gas-phase reaction WO2Cl2 + HF → WO2FCl + HCl; transition-state theory on r2SCAN-D4//PBE0-D3(BJ) (remark: not checked against measurements; the barrier from the reactants' complex may be much higher); log10(k_obs/s⁻¹) under pseudo-first-order conditions, 100 Pa co-reactant, 200 °C: -0.5; log10(k_obs/s⁻¹) under pseudo-first-order conditions, 100 Pa co-reactant, 300 °C: 0.1; log10(k_obs/s⁻¹) under pseudo-first-order conditions, 100 Pa co-reactant, 400 °C: 0.5
gas-phase reaction Sn(OEt)4 + HF → SnF(OEt)3 + EtOH; transition-state theory on ωB97M(2)//PBE0-D3(BJ) (remark: not checked against measurements; the saddle lies below the separated products; the reactants first form a complex; the barrier from the reactants' complex may be much higher); log10(k_obs/s⁻¹) under pseudo-first-order conditions, 100 Pa co-reactant, 200 °C: 5.6; log10(k_obs/s⁻¹) under pseudo-first-order conditions, 100 Pa co-reactant, 300 °C: 5.1; log10(k_obs/s⁻¹) under pseudo-first-order conditions, 100 Pa co-reactant, 400 °C: 4.7
the gas-phase reaction Rh(iPr-amd)(chd) + NH3 → Rh(NH2)(chd) + HiPr-amd, chd: 1,3-cyclohexadiene, iPr-amd: N,N'-diisopropylacetamidinato; transition-state theory on ωB97M-V//PBE0-D3(BJ) (remark: not checked against measurements; the saddle lies below the separated products; the barrier from the reactants' complex may be much higher); log10(k_obs/s⁻¹) under pseudo-first-order conditions, 100 Pa co-reactant, 200 °C: -3.4; log10(k_obs/s⁻¹) under pseudo-first-order conditions, 100 Pa co-reactant, 300 °C: -1.2; log10(k_obs/s⁻¹) under pseudo-first-order conditions, 100 Pa co-reactant, 400 °C: 0.3
gas-phase reaction SiH3(NsBu2) + HF → SiH3F + HNsBu2; transition-state theory on ωB97M-V//PBE0-D3(BJ) (remark: not checked against measurements; the barrier from the reactants' complex may be much higher); log10(k_obs/s⁻¹) under pseudo-first-order conditions, 100 Pa co-reactant, 200 °C: 1.0; log10(k_obs/s⁻¹) under pseudo-first-order conditions, 100 Pa co-reactant, 300 °C: 1.1; log10(k_obs/s⁻¹) under pseudo-first-order conditions, 100 Pa co-reactant, 400 °C: 1.2
gas-phase reaction MoCp(allyl)(CO)2 + H2 → Mo(allyl)H(CO)2 + CpH; transition-state theory on PBE0-D3(BJ) (remark: not checked against measurements; the saddle lies below the separated products; oxidative addition wasn't searched); log10(k_obs/s⁻¹) under pseudo-first-order conditions, 100 Pa co-reactant, 200 °C: -19.8; log10(k_obs/s⁻¹) under pseudo-first-order conditions, 100 Pa co-reactant, 300 °C: -15.5; log10(k_obs/s⁻¹) under pseudo-first-order conditions, 100 Pa co-reactant, 400 °C: -12.5
gas-phase reaction Al(OEt)3 + H2O → Al(OH)(OEt)2 + EtOH; transition-state theory on CCSD(T)//PBE0-D3(BJ) (remark: not checked against measurements; the saddle lies below the separated products; the reactants first form a complex; the barrier from the reactants' complex may be much higher); log10(k_obs/s⁻¹) under pseudo-first-order conditions, 100 Pa co-reactant, 400 °C: 6.4
gas-phase reaction TaMe5 + NH3 → TaMe4(NH2) + CH4; transition-state theory on ωB97M(2)//PBE0-D3(BJ) (remark: not checked against measurements; the barrier from the reactants' complex may be much higher); log10(k_obs/s⁻¹) under pseudo-first-order conditions, 100 Pa co-reactant, 200 °C: -2.0; log10(k_obs/s⁻¹) under pseudo-first-order conditions, 100 Pa co-reactant, 300 °C: -1.2; log10(k_obs/s⁻¹) under pseudo-first-order conditions, 100 Pa co-reactant, 400 °C: -0.6
the gas-phase reaction Ge(hmds)2 + NH3 → Ge(NH2)(hmds) + SiMe3(NHSiMe3), hmds: bis(trimethylsilyl)amido; transition-state theory on PBE0-D3(BJ) (remark: not checked against measurements; the barrier from the reactants' complex may be much higher); log10(k_obs/s⁻¹) under pseudo-first-order conditions, 100 Pa co-reactant, 200 °C: -0.8; log10(k_obs/s⁻¹) under pseudo-first-order conditions, 100 Pa co-reactant, 300 °C: -0.3; log10(k_obs/s⁻¹) under pseudo-first-order conditions, 100 Pa co-reactant, 400 °C: 0.0